First-principles data

Within HSE06 hybrid DFT, InAu$_2$Mg$_3$Ge$_3$ [Cm, No. 8] is found to have an energy of formation of -0.2 eV per atom.

Within BLYP, Cu$_2$P [Fm$\bar{3}$m, No. 225] (remark: doubtful: it includes the strain energy of another functional's geometry) is found to have an energy of formation of 0.0 eV per atom.

HfTi2C2 [R-3m] was studied in HSE06 hybrid DFT (remark: doubtful: it includes the strain energy of another functional's geometry), where its energy of formation equals -0.9 eV per atom.

Within PET-OMat-S (machine-learned potential), TiCu2Ag6 [Immm] is found to have an energy of formation of 0.1 eV per atom.

Within HSE06 hybrid DFT, Pd$_2$GeSi [P4mm, No. 99] (remark: doubtful: it includes the strain energy of another functional's geometry) is found to have an energy of formation of -0.5 eV per atom.

Within DFT (PBEsol), Bi$_4$Au$_4$O$_4$Se$_3$S [Imm2, No. 44] is found to have an energy of formation of -0.7 eV per atom.

CoPtNi2Al2 [P4mm] was studied in r2SCAN meta-GGA, where its energy of formation equals -0.4 eV per atom.

Within DFT-LDA, PtW$_3$ [Pm$\bar{3}$n, No. 223] (remark: doubtful: it includes the strain energy of another functional's geometry) is found to have an energy of formation of 0.0 eV per atom.

TaV3Pt4 [Fmm2] was studied in r2SCAN meta-GGA, where its energy of formation equals -0.6 eV per atom.

AlGa$_3$Se$_4$ [P3m1, No. 156] was studied in r2SCAN+D3(BJ), where its energy of formation equals -0.7 eV per atom.

Within DFT (PBEsol), In$_2$Pd$_9$Ta [I4/mmm, No. 139] is found to have an energy of formation of -0.5 eV per atom.

Ag$_2$GeO$_3$ [Cmc2$_1$, No. 36] was studied in HSE06 hybrid DFT (remark: doubtful: it relaxed to a cell whose proportions differ from the given one's by over 8%), where its energy of formation equals -0.9 eV per atom.

Sr4AgAu3Bi4 [P-43m] was studied in r2SCAN+rVV10, where its energy of formation equals -0.7 eV per atom.

Ti3TaSn2 [P-3m1] was studied in rVV10 (remark: doubtful: it includes the strain energy of another functional's geometry), where its energy of formation equals -0.2 eV per atom.

Mn$_5$Nb$_4$Zr [P4/mmm, No. 123] was studied in HSE06 hybrid DFT (remark: doubtful: it includes the strain energy of another functional's geometry), where its energy of formation equals 0.5 eV per atom.

BiInTe [Pnma, No. 62] was studied in MACE-MPA-0+D3(BJ) (machine-learned potential) (remark: doubtful: it relaxed to a cell whose proportions differ from the given one's by over 8%), where its energy of formation equals -0.2 eV per atom.

IrRhZnAl [P-43m] was studied in MACE-MPA-0 (machine-learned potential), where its energy of formation equals -0.7 eV per atom.

A 2D sheet of ReWS$_4$ [P$\bar{1}$, No. 2] (1L) was studied in MACE-MPA-0 (machine-learned potential) (remark: doubtful: it includes the strain energy of another functional's geometry), where its energy of formation equals -0.6 eV per atom.

Within HSE06 hybrid DFT, Bi$_2$In$_2$AuAg$_3$Sn$_2$ [P3m1, No. 156] (remark: doubtful: it includes the strain energy of another functional's geometry) is found to have an energy of formation of 0.1 eV per atom.

Within r2SCAN meta-GGA, Sn$_6$Au$_3$Pd [P3m1, No. 156] is found to have an energy of formation of -0.2 eV per atom.

Sc3AlGe2Se2 [I4/mmm] was studied in r2SCAN meta-GGA, where its energy of formation equals -1.1 eV per atom.

Within HSE06 hybrid DFT, Ga$_6$LaCa$_2$ [P6/mmm, No. 191] (remark: doubtful: it includes the strain energy of another functional's geometry) is found to have an energy of formation of -0.6 eV per atom.

Within r2SCAN+SOC, SnNb [Cmcm, No. 63] (remark: doubtful: it includes the strain energy of another functional's geometry) is found to have an energy of formation of -0.1 eV per atom.

Al$_{16}$Ir$_7$Ti$_6$ [Fm$\bar{3}$m, No. 225] was studied in HSE06 hybrid DFT, where its energy of formation equals -0.9 eV per atom.

Within HSE06 hybrid DFT, PbHgMgSiP$_4$ [I$\bar{4}$, No. 82] is found to have an energy of formation of -0.2 eV per atom.

TiTaB3 [Cmcm] was studied in HSE06 hybrid DFT (remark: doubtful: it includes the strain energy of another functional's geometry), where its energy of formation equals -1.1 eV per atom.

RuMoNb$_6$ [I4/mmm, No. 139] was studied in vdW-DF3-opt1 (remark: doubtful: it includes the strain energy of another functional's geometry), where its energy of formation equals -0.1 eV per atom.

AlAuTa [P4/nmm, No. 129] was studied in PET-OMat-S (machine-learned potential), where its energy of formation equals -0.3 eV per atom.

Mg$_6$Se$_2$STe$_3$ [P31m, No. 157] was studied in DFT (PBEsol), where its energy of formation equals -1.0 eV per atom.

Hf2Nb3MoN6 [Amm2] was studied in HSE06 hybrid DFT (remark: doubtful: it includes the strain energy of another functional's geometry), where its energy of formation equals -1.2 eV per atom.

Within mBEEF, RuTa$_2$N$_3$ [P$\bar{6}$2m, No. 189] (remark: doubtful: it includes the strain energy of another functional's geometry) is found to have an energy of formation of -0.7 eV per atom.

Within SevenNet-l3i5 (machine-learned potential), SnK$_2$F$_6$ [P$\bar{3}$m1, No. 164] is found to have an energy of formation of -2.8 eV per atom.